Computed values

DFT (PBEsol) run on ZB InP, -0.75% isotropic strain within the (001) plane finished: density = 4.798 g cm⁻³, nearest-neighbor distance averaged over all atoms = 2.540 Å, d_min(In–first shell) = 2.540 Å, longest In–X distance (X = first-shell neighbor) = 2.540 Å, lattice strain Δd/d0 of the (001) planes = 0.833 % [lab value: unstrained InP (F-43m): density 4.79 g/cm³ (theoretical density)]
DFT-LDA run on Heusler ZrNi₂In (Fm3̄m, no. 225) finished: density of electronic states g(E) within roughly 0.2 eV on either side of the Fermi level = 0.778 states/eV per atom, average Fermi velocity = 3.439 10⁵ m/s
PET-MAD-S 1.6 (machine-learned potential) run on GeC (R-3m), +3% uniaxial strain along [1-100], other dimensions held finished: strain energy = 11.60 meV atom⁻¹, applied uniaxial stress (σ > 0 for tension) = 9.676 GPa
DFT (PBEsol) run on rutile-type OsO₂, with the lattice vectors of RhO₂ finished: density of electronic states g(E) within roughly 0.2 eV on either side of the Fermi level = 0.608 states/eV per atom